Crystal; Symmetry; System; Method; Remark; Result
Re-Ir compound Re₃Ir; I4/mmm; (1 0 0) facet, 7.7 Å film; DFT-PBE; -; work function φ 4.98 eV
ScCoSi; Pnma; (010) surface, 5.9 Å film; DFT-PBE; -; DOS near E_F (about ±0.2 eV) 0.674 states/eV per atom
L12 MnPt3; Pm-3m; (111) surface, 8.9 Å film; PW91; doubtful; DOS near E_F (about ±0.2 eV) 0.918 states/eV per atom
NbSnS2Se2; P3m1; N substituting for S (next to 3 Nb), 1 in 8; PBE+D3(BJ); -; ΔE_sub 1.01 eV
Ce-Sn compound CeSn₃; -; (111)-oriented film, about 8 Å thick, with La for the outermost Ce; DFT-PBEsol; -; net spin moment 0.07 μB/atom
ordered LiMg₀.₇₅Cd₀.₂₅; R3̄m; -; LAK; -; DOS near E_F (about ±0.4 eV) 0.344 states/eV per atom
ordered Ga₀.₅Al₀.₅N; Pmn2₁; (1 0 0) facet, 6.3 Å film; DFT (LDA); -; ionisation energy 6.14 eV
BiAuAsCl; R3m; freestanding sheet, 2 layers; PBE+D3(BJ); -; cleaving energy 0.55 J/m2